Calculated properties

Q: What does r2SCAN+rVV10 give for InVO₄ (I4̄)?
A: The net moment is 0.00 μB/atom.

Task: estimate the r2SCAN result for Na2UTiO6 (R3).
Answer: net moment 0.00 μB/atom